compound	space group	system	functional	remark	result
OsNi6Cu	#123	-	r2SCAN meta-GGA	-	elastic constant C33 315.4 GPa; elastic constant C44 152.7 GPa; Poisson's ratio (Hill average) 0.309; longitudinal speed of sound in a polycrystal 5.773 km/s; transverse speed of sound in a polycrystal 3.033 km/s; elastic Debye temperature 454.2 K
Ni8SbP2	C2/m	-	GGA-PBEsol	-	formation energy -0.4 eV/atom
CaCoGe	P4/nmm	at 9 GPa	HSE06 hybrid DFT	-	density of states within about 0.2 eV of the Fermi level 0.341 states/eV per atom
Au4In3Sb	#47	-	r2SCAN meta-GGA	doubtful: the cells may differ in a second way, such as a distortion that only some of them made, so their differences needn't come from the stated change	energy relative to the I4/mmm order 6.916 meV/atom
Cs2LiScCl6	Fm-3m	-	TPSS	-	calculated smallest direct gap 3.987 eV
TaCuGa2	P4/mmm	-	r2SCAN meta-GGA	-	formation energy -0.2 eV/atom
NaLaTi2O6	#146	-	GGA-PBEsol	-	volume 11 Å³/atom
Cr2Se2ClI	#25	(001) in-plane biaxial strain of +1%	MVS	-	net magnetic moment 1.0 μB/atom
GdAuOSe	#129	-	HSE06 hybrid DFT	-	net magnetic moment 1.8 μB/atom
C3H3N7S3	#2	P = 3 GPa	r2SCAN+D3(BJ)	-	volume 12 Å³/atom
Y4Ge3	I-43d	at 1.5 GPa	DFT-LDA	-	density of states within about 0.4 eV of the Fermi level 0.426 states/eV per atom
MgLaNi2Ga2	P-3m1	-	r2SCAN meta-GGA	-	volume 18 Å³/atom